Task: estimate the harmonic transition-state theory on optB88-vdW//rev-vdW-DF2 result for the elementary step Co(C2H5)Cl* + * → Co(C2H4)Cl* + H* on Co(0001) (remark: the same calculation in rev-vdW-DF2 missed its lab check on barriers).
Answer: log10(k_f/s⁻¹) at 200 °C 6.2, log10(k_f/s⁻¹) at 300 °C 7.3, log10(k_f/s⁻¹) at 400 °C 8.0 and log10(k_rev/s⁻¹) at 300 °C, per site at unit coverages 4.4

Task: estimate the LAK on r²SCAN geometries result for a Ga atom (bonded to 4 O; 3.50 Å from the defect) at interstitial H (charge -1; as a hydroxyl; nearest metals Zn at 2.6 Å, Zn at 2.7 Å, Zn at 2.8 Å, In at 2.9 Å and In at 3.3 Å) in amorphous InGaZnO4 (cooled at 270 K/ps) (remark: such values missed their lab check; a learned potential made the glass; metals trap two of the electrons, and in HSE06 such forms are almost never as stable as charge +1; includes a lasting rearrangement of the glass).
Answer: NQCC C_Q for Ga-71 -24.0 MHz

Q: What does r2SCAN give for an O atom (neighbours Zn at 2.01 Å (which has 4 O), In at 2.16 Å (6 O), In at 2.17 Å (7 O), In at 2.44 Å (6 O)) in amorphous InGaZnO_x (In/Ga/Zn molar ratio 4/1/1) (pristine, quenched model 4) (remark: not checked against measurements; a learned potential made the glass)?
A: The initial-state O 1s core-level shift (CLS) from the mean O binding energy in the defect-free film is -0.26 eV.

Task: estimate the optB88-vdW//r²SCAN+rVV10 result for the reaction [C4H9S]* + Ru(tmm)(CO)3 → [C4H9S]Ru(tmm)(CO)2* + CO (Ru(tmm)(CO)3 = tricarbonyl(trimethylenemethane)ruthenium) at a full inhibitor layer of diethyl sulfide (bound by Et2S → C4H9S* + ½ H2; 2.7 per nm²) on Cu (111), bare (cell footprint 1.48 nm²) (remark: not checked against measurements).
Answer: final-state energy with products adsorbed, relative to reactants at infinite separation 0.65 eV

Task: estimate the r²SCAN-D4//ωB97X-D3(BJ) result for the gas-phase ion-pair formation e⁻ + NH2F → NHF⁺ + H⁻ + e⁻ (remark: not checked against measurements; a ground state's spin is unsure).
Answer: thermochemical reaction threshold ΔE(0 K) 14.69 eV

Q: What does RPBE//rev-vdW-DF2 give for Al(CH3)2Br adsorbed on Mo(111) (remark: the same calculation in rev-vdW-DF2 missed its lab check)?
A: The adsorption energy, with more negative values meaning stronger binding is -2.18 eV and the E_f (vs. Al(s), HBr(g), CH4(g), H2(g)) is -1.93 eV.

Q: What does r2SCAN give for a complex of nitrogen substituting for oxygen and magnesium substituting for hafnium in HfZrO4 (Pc, #7) (ferroelectric orthorhombic phase with alternating (001) planes of Hf and Zr, q = -1, at the O site neighboring 2 Hf at 2.04–2.14 Å and 1 Zr at 2.17 Å)?
A: The net atomic charge from Bader analysis for one O atom 1.3 Å from the center of the defect is -0.95 e, the net atomic charge from Bader analysis for one O atom 2.2 Å from the center of the defect is -1.38 e, the net atomic charge from Bader analysis for one O atom 2.4 Å from the center of the defect is -1.32 e, the net atomic charge from Bader analysis for one O atom 2.6 Å from the center of the defect is -1.37 e, the net atomic charge from Bader analysis for one Zr atom 2.7 Å from the center of the defect is 2.63 e and the net atomic charge from Bader analysis for one Hf atom 2.9 Å from the center of the defect is 2.60 e.

Task: estimate the binary-encounter-Bethe (BEB) theory on Hartree-Fock orbitals with an ωB97M-V threshold result for gaseous GaCp (name: (cyclopentadienyl)gallium) (remark: not checked against measurements).
Answer: total electron-impact ionization cross section Q_ion(10 eV) 0.679 Å², total electron-impact ionization cross section Q_ion(12 eV) 1.89 Å², total electron-impact ionization cross section Q_ion(15 eV) 3.45 Å², total electron-impact ionization cross section Q_ion(20 eV) 6.30 Å², total electron-impact ionization cross section Q_ion(30 eV) 10.4 Å² and total electron-impact ionization cross section Q_ion(50 eV) 13.6 Å²